Calculated properties

At the r2SCAN+rVV10 level, the etch step (*O)3SiF + HF(g) + H2O(g) → (*O)2SiF2 + *OH + H2O(g) (HF breaking the Si-O back bond, with H2O as the proton's relay) on α-quartz SiO2(10-10) with 7.6 vicinal silanols per nm² (1.31 nm² surface cell) (remark: the reference surface relaxed to a lower form) shows an interatomic Si-F distance in the activated complex (bond made by the reaction) of 1.81 angstrom, a O-H distance at the transition state (a bond that the reaction forms, shorter of two) of 1.09 Å, a O-H distance at the transition state (a bond that the reaction forms, longer of two) of 1.92 Å, a F-H separation at the saddle point (bond broken in the reaction) of 1.30 angstrom, an O-H separation at the saddle point (bond broken in the reaction) of 0.99 angstrom and a Si-O separation at the saddle point (bond broken in the reaction) of 1.71 angstrom.